DFT-r2SCAN predicts that Ag5 Pd4 Sm1 (space group #123) has a resistivity at 300 K of a square wire 8 nm wide in r2SCAN of 18.8 μΩ cm.
r2SCAN+rVV10 predicts that Ba1 Bi1 Li1 Te1 (space group #129) has a net magnetic moment of 0.00 μB per atom.
r2SCAN+rVV10 gives At3 Fr1 Pb1 (space group #167) a net magnetic moment of 0.00 μB per atom.
a learned potential, quasi-harmonic to first order, on a structure that the potential relaxed and DFT didn't gives TaSi2 (space group P6222) a thermal expansion along c at 300 K by a learned potential of 6.8 10⁻⁶/K. In experiments on it, the linear thermal expansion coefficient is 8.8 10⁻⁶/K (along c, mean up to 950 C, X-ray lattice parameters).